Calculations on TaPt2S2Se4 in P3m1 with r²SCAN+rVV10 yield an electronic DOS in a window of about ±0.4 eV centered on the Fermi energy of 0.243 states/eV per atom.

Calculations on Ti2WSi2 in P4/mbm with MGGAC yield an electronic DOS in a window of about ±0.4 eV centered on the Fermi energy of 0.394 states/eV per atom.

With DFT (LDA), we obtain for a neutral Ga vacancy (next to 1 N) in Ga3N2P in P3m1 (24-atom cell) an electronic DOS in a window of about ±0.4 eV centered on the Fermi energy of 0.183 states/eV per atom.

Calculations on a neutral vacancy on the Nb sublattice (V_Nb) in tetragonal Nb2PtPd9 in P4/mmm, tetragonal (24-atom supercell) with DFT (r2SCAN) (remark: doubtful) yield an electronic DOS in a window of about ±0.4 eV centered on the Fermi energy of 0.748 states/eV per atom.